BaBiO₂Cl (Cmcm), (100) facet, film thickness 8.7 Å; LDA; electron affinity: 3.26 eV
CrTaTe4 (Pmn21), sheet, 1 layer; rev-vdW-DF2; density of states within about 0.2 eV of the Fermi level: 0.311 states/eV per atom; spin polarisation near the Fermi level: -33.58 %; largest spin moment on one atom: 2.676 μB
hcp Cd (P6₃/mmc), (10-10) facet, film thickness 12.7 Å; PBEsol; surface energy: 0.52 J/m2; vs observed: Cd (phase not stated): mean surface energy 0.67 J/m² (573 K)
PbF2, (001) film, about 8 Å thick, with Sn for the outermost Pb; GLLB-SC; calculated smallest direct gap: 6.490 eV